DFT results

the second transition state in the aqueous cleavage of the Ge-Si bond of Ge(SiH3)(OH)2-SiH3 (a cluster model of SiGe) by OH⁻, 1 further explicit water, etchant at 1 mol/L, associative path; at this point: Ge-Si breaks / B3LYP-D4/C-PCM / length of the Ge–Si bond to the leaving group 3.433 angstrom / imaginary frequency (absolute value) 66 cm-1